Calculated properties

At the r²SCAN on r²SCAN+rVV10 geometries level, an O atom (in C2H3O2; bonded to C; accepting an H bond from N) of reacted acetic acid (split into C2H3O2 (on Hf) and H (on N)) on aminated m-HfO₂(001) surface with bridging NH₂ and bridging OH coverages of 3.8 and 3.8 nm⁻², respectively (coverage 0.95 per nm²) (remark: the surface is metastable, as it has a lower form; other products may be lower) shows an O Bader charge (ground state) of -1.22 e, a Bader charge on core-ionised O, counting the hole's positive charge of -0.69 e and a core-hole-induced increase in the adsorbate's Bader electron count (overestimates CT) of 0.17.